Calculated properties

Compound	Symmetry	Case	Theory	Theoretical electronic band gap [eV]	lab value
rock-salt CaS	Fm-3m	at 1 GPa	HSE06@PBE	3.56	CaS (Fm-3m) at ambient pressure: band gap 4.4 eV
Bi2NbTe3	P-3m1	using the Bi2SbTe3 cell parameters	rev-vdW-DF2	0.00	-